r2SCAN+rVV10 predicts that CsRbCd<sub>2</sub>Sb<sub>2</sub> [P-3m1, no. 164] has a m<sub>n</sub>* parallel to the (001) plane of 0.036 m0 and an electron effective mass along [001] of 0.67 m0.
r2SCAN gives K<sub>5</sub>(AsO<sub>4</sub>)F<sub>2</sub> [Amm2, no. 38] a m<sub>e</sub>*[010] of 0.54 m0, a m<sub>e</sub>*[100] of 0.56 m0 and an electron effective mass along [001] of 0.56 m0.
r2SCAN+rVV10 gives BiMgInCl6 [P-31c] a m<sub>n</sub>* parallel to the (001) plane of 0.86 m0 and an electron effective mass along [001] of 1.4 m0.
r2SCAN gives NaBiP<sub>4</sub>O<sub>12</sub> [P2<sub>1</sub>/c, no. 14] a m<sub>e</sub>* at 14° from the ab-plane normal of 0.70 m0, an electron effective mass m<sub>e</sub>* at 14° from a of 1.4 m0 and a m<sub>e</sub>*[010] of 1.9 m0.
r2SCAN+rVV10 predicts that KNbBr6 [C2/c] has an electron mass 8° off the c-axis of 1.3 m0, a m<sub>e</sub>*[010] of 2.0 m0 and an effective electron mass at 8° to the a* axis of 6.3 m0.
r2SCAN+rVV10 predicts that C5H8N4O3 [P21] has a m<sub>e</sub>*[010] of 1.8 m0 and a m<sub>e</sub>*[100] of 3.5 m0.
r2SCAN+rVV10 predicts that C20H16N2O2 [P-1] has an electron mass 6° off the [1−11] direction of 2.0 m0, an effective electron mass at 17° to the a* axis of 7.3 m0 and an electron mass 8° off the [011] direction of 13 m0.
r2SCAN+rVV10 predicts that C<sub>4</sub>H<sub>16</sub>In<sub>2</sub>N<sub>2</sub>Sb<sub>2</sub>Se<sub>7</sub> [C2/c, no. 15] has an electron mass 2° off the c-axis of 0.54 m0, a m<sub>e</sub>*[010] of 1.4 m0 and an effective electron mass at 2° to the a* axis of 9.2 m0.
r2SCAN gives Ba<sub>4</sub>SrH<sub>10</sub> [R-3m, no. 166] a m<sub>n</sub>* parallel to the (001) plane of 0.54 m0 and an electron effective mass along [001] of 0.64 m0.
r2SCAN gives CeOS [P4/nmm, no. 129] a m<sub>n</sub>* parallel to the (001) plane of 5.6 m0 and an electron effective mass along [001] of 22 m0.
r2SCAN+rVV10 gives C<sub>6</sub>H<sub>7</sub>ClINO<sub>4</sub> [P-1, no. 2] an effective electron mass at 13° to the a* axis of 2.4 m0, an electron mass 19° off the [11−1] direction of 6.9 m0 and an electron mass 10° off the [011] direction of 8.4 m0.
r2SCAN predicts that Nd<sub>4</sub>Zr<sub>3</sub>TiO<sub>14</sub> [R-3m, no. 166] has a m<sub>n</sub>* parallel to the (001) plane of 3.7 m0 and an electron effective mass along [001] of 2.7 m0.
r2SCAN predicts that NaAlMo2O8 [P-3m1] has a m<sub>n</sub>* parallel to the (001) plane of 3.6 m0 and an electron effective mass along [001] of 6.7 m0.
r2SCAN+U gives Sr<sub>2</sub>CoO<sub>3</sub>Cl [P2<sub>1</sub>/m, no. 11] a m<sub>e</sub>*[100] of 3.6 m0 and a m<sub>e</sub>*[010] of 13 m0.
r2SCAN+rVV10 predicts that defect chalcopyrite CdGa2Te4 [I-4] has a m<sub>n</sub>* parallel to the (001) plane of 0.40 m0 and an electron effective mass along [001] of 0.30 m0.
r2SCAN+rVV10 gives Bi<sub>2</sub>Te<sub>3</sub> [R-3c, no. 167] a m<sub>n</sub>* parallel to the (001) plane of 0.19 m0 and an electron effective mass along [001] of 0.17 m0. In the lab, Bi2Te3 (R-3m) shows an electron mass of 0.06 m_e (in the basal plane, cyclotron mass, B parallel to c). In the lab, Bi2Te3 (tetradymite, R-3m) shows an electron mass of 0.58 m_e (density-of-states).